{"compound": "tetragonal CuNiRuTa", "space_group": "I-4m2", "method": "WC", "calculated VBM–CBM gap [eV]": 0.00}